Simulation summary

crystal, system, method, remark, result
"S–W pair (neutral atoms, isolated)", "lowest electronic state found, spin-unrestricted", scalar-relativistic r²SCAN, -, net number of unpaired electrons at 0.25 Å 0.00; net number of unpaired electrons at 0.3 Å 2; net number of unpaired electrons at 0.35 Å 2; net number of unpaired electrons at 0.4 Å 0.00; net number of unpaired electrons at 0.45 Å 0.00; net number of unpaired electrons at 0.5 Å 0.00
an isolated pair of neutral Pt and Hg atoms, "lowest electronic state found, spin-unrestricted", scalar-relativistic Hartree-Fock, unlike r2SCAN's, net number of unpaired electrons at 0.45 Å 2; net number of unpaired electrons at 2.2 Å 2; net number of unpaired electrons at 2.4 Å 2
"Si–Hf pair (neutral atoms, isolated)", "lowest electronic state found, spin-unrestricted", scalar-relativistic CCSD(T), "less sure, as one determinant describes the pair poorly; unlike r2SCAN's", net number of unpaired electrons at 1.6 Å 0.00
"Co–Ni pair (neutral atoms, isolated)", "lowest electronic state found, spin-unrestricted", scalar-relativistic r²SCAN, -, net number of unpaired electrons at 1.4 Å 3; net number of unpaired electrons at 1.5 Å 3; net number of unpaired electrons at 1.6 Å 3; net number of unpaired electrons at 1.8 Å 3; net number of unpaired electrons at 2 Å 3
"Na–Zn pair (neutral atoms, isolated)", "lowest electronic state found, spin-unrestricted", scalar-relativistic r²SCAN, -, net number of unpaired electrons at 0.15 Å 1; net number of unpaired electrons at 0.2 Å 1; net number of unpaired electrons at 0.25 Å 3; net number of unpaired electrons at 0.3 Å 1; net number of unpaired electrons at 0.35 Å 1; net number of unpaired electrons at 0.4 Å 1
"P–Os pair (neutral atoms, isolated)", "lowest electronic state found, spin-unrestricted", scalar-relativistic Hartree-Fock, unlike r2SCAN's, net number of unpaired electrons at 0.25 Å 3; net number of unpaired electrons at 0.4 Å 3; net number of unpaired electrons at 0.45 Å 3; net number of unpaired electrons at 0.5 Å 3; net number of unpaired electrons at 0.9 Å 3; net number of unpaired electrons at 2 Å 5
"Ag–Cs pair (neutral atoms, isolated)", "lowest electronic state found, spin-unrestricted", scalar-relativistic LDA, unlike r2SCAN's, net number of unpaired electrons at 0.6 Å 4; net number of unpaired electrons at 0.7 Å 2
"Cr–Kr pair (neutral atoms, isolated)", "lowest electronic state found, spin-unrestricted", scalar-relativistic MP2, unlike r2SCAN's, net number of unpaired electrons at 0.7 Å 0.00